- α-cristobalite SiO2(101) with 4.9 single silanols per nm², band of the antisymmetric C-H stretch of CH3 bonded to Si (4 modes per cell) at the reacting site after the step O-H* + SiMe3(NEt2) → O-SiMe2(NEt2)* + CH4, 1.6 nm² cell: GGA-PBEsol (remark: such values missed their lab check in r2SCAN+rVV10; the product may have lower forms) intensity-weighted mean harmonic frequency 3042 cm⁻¹